OOH on Ru(0001) with 5.9 preadsorbed Cl atoms per nm² (surface cell area 1.02 nm²) was studied in rev-vdW-DF2 (remark: an adsorbed state may be short-lived), where its d(O_ads–Ru_surf), shortest equals 2.07 angstrom, its O–O bond length in the adsorbate equals 1.51 angstrom and its internal O-H bond length of the adsorbate equals 0.99 angstrom.